## kesterite Cu2ZnGeS4 (I-4)
PET-OMat-S (machine-learned potential) results
lowest optical phonon frequency at Γ (imaginary shown as negative): 75.15 cm⁻¹

## monoclinic CaLaN4 (C2, No. 5)
DFT (r2SCAN) results
formation enthalpy: -0.82 eV atom⁻¹

## trigonal TiSiC2 (P3m1, No. 156), pressure: 6 GPa
DFT (r2SCAN) results
lowest optical phonon frequency at Γ (imaginary shown as negative): 210.6 cm⁻¹
orientation-averaged phonon thermal conductivity at 300 K: 105.8 W/mK
phonon thermal conductivity κ_ph in the plane normal to c at 300 K: 124.2 W/mK
c-axis phonon thermal conductivity κ_ph at T = 300 K: 68.88 W/mK
isotropic average of the lattice thermal conductivity tensor at 300 K in the absence of isotopic disorder: 114.2 W/mK

## rhombohedral NbBSe (R-3m, No. 166), -0.75% [1-100] uniaxial strain
rev-vdW-DF2 results
density of states N(E) averaged over approximately E_F ± 0.2 eV: 0.239 states/eV per atom